We ran r2SCAN+rVV10 on K3La5As6 (space group R3) and found that its magnetization M is 0.00 μB/atom.
We ran r²SCAN on Sr3SiO3 (space group I-42m) and found that its ion-clamped dielectric constant (r²SCAN) is 5.80.
When ZnMn2Se4 (space group I-4) is calculated with r²SCAN, the V/N is 24.5 Å³/atom.
When YF3 (space group Pm-3m) is calculated with r2SCAN+rVV10, the density ρ is 2.96 g/cm³ and the cohesive energy is 6.13 eV atom⁻¹. As measured, YF3 (Pnma) has a cohesive energy of 6.14 eV per atom (heats of formation). As measured, YF3 (orthorhombic YF3 type, Pnma) has a density of 5.069 g/cm³ (X-ray density, X-ray diffraction).